V2N (space group P-31m), Co migration by the vacancy mechanism, on V's site, paired with a vacancy of V
functional: PBEsol on r2SCAN geometries
Co magnetic moment in the lowest-energy configuration: 0.0 Bohr magnetons

Cu (space group Fm-3m), Co_Cu at the ISF on the (111) plane
functional: r2SCAN
local magnetic moment on Co in the site adjacent to the fault plane: 1.81 Bohr magnetons
μ(Co) far from the fault: 1.83 Bohr magnetons